Calculated properties

crystal & symmetry & functional & result \\
\hline
Ge(NH$_2$)$_2$ & Cmc2$_1$, No. 36 & r2SCAN+rVV10 & Fröhlich α$_e$ 0.67; Fröhlich polaron binding energy for electrons 40.5 meV; phonon-renormalised electron mass (Fröhlich polaron) 0.312 m_0; zero-frequency permittivity ε(0) used in polaron modelling 7.4; average LO phonon energy 55 meV \\
TlAgMg$_2$Te$_3$ & P3m1, No. 156 & DFT (r2SCAN) & net magnetic moment μ 0.0 μ_B/atom \\
Ge$_2$TeSe & P6$_3$mc, No. 186 & an independent-particle absorption spectrum (r2SCAN, shifted to G0W0's gap) & α(1064 nm) 8.94 per μm; Δn at 1064 nm 1.506; optical constant n at 1064 nm 5.01; calculated absorption onset relative to the band gap 0.58 eV \\
Ag2Nb4O11 & Cmm2 & DFT (r2SCAN) & net magnetic moment μ 0.0 μ_B/atom \\
mercury(I) perrhenate & P$\bar{1}$, No. 2 & G0W0 with spin-orbit coupling & calculated electronic band gap 4.2 eV \\
HgInGa3 & I4mm & DFT (r2SCAN) & heat of formation 0.1 eV atom⁻¹ \\
NbPdSi & Pnma, No. 62 & DFT-PBE & heat of formation -0.7 eV atom⁻¹ \\
LiAu3Bi2 & R-3m & DFT (r2SCAN) & net magnetic moment μ 0.0 μ_B/atom \\